Calculated properties

Calculations on Ag₈SbSn₂ (space group No. 12) with MACE-MPA-0 (machine-learned potential) yield a lowest zone-center optical phonon frequency (negative if imaginary) of -33.85 cm-1.